rev-vdW-DF2 gives the reaction Mo(CH2CHCH2)Cp(CO)2* → Mo(CH2CHCH2)(CO)2* + (Cp)* on Mo(110) precovered with 4.6 H per nm² (1.75 nm² surface supercell) (remark: this method missed its lab check on clean surfaces' barriers; DFT didn't follow the whole path) a saddle-point energy with respect to the gaseous reactant of -3.20 eV. optB88-vdW//rev-vdW-DF2 predicts that the reaction HCN* → CH* + N* on Ru(0001) precovered with 7.9 F per nm² (1.02 nm² cell) (remark: the same calculation in rev-vdW-DF2 missed its lab check on clean surfaces' barriers; the layer rearranges into a higher form than its reference, and a lower one may exist; the barrier may be too low, as DFT didn't follow the whole path; any barrier to entering the layer is left out) has a saddle-point energy with respect to the gaseous reactant of -0.25 eV. RPBE//rev-vdW-DF2 gives the bond scission of adsorbed CH3CH2CH2CH3 that gives CH3CH2CH2CH2* and H* on iridium (211) a saddle-point energy with respect to the gaseous reactant of 0.72 eV. r2SCAN+rVV10//rev-vdW-DF2 gives the reaction Rh(acac)3* → Rh(CH3C(O)CHC(CH2)O)(acac)2* + H* on Rh(111) precovered with 7.6 H per nm² (1.57 nm² cell, acac: acetylacetonate) (remark: the same calculation in rev-vdW-DF2 missed its lab check on clean surfaces' barriers; any barrier to entering the layer is left out; the slab's lower magnetic state isn't used) a saddle-point energy with respect to the gaseous reactant of -2.51 eV.